{"compound": "Ti3Mn3Ir2RhSn3", "space_group": "Imm2, orthorhombic", "method": "r2SCAN+rVV10", "energy of mixing ΔE_mix (reference states: TiMnRhSn and TiMnIrSn, both in space group F-43m) [meV per atom]": -0.365}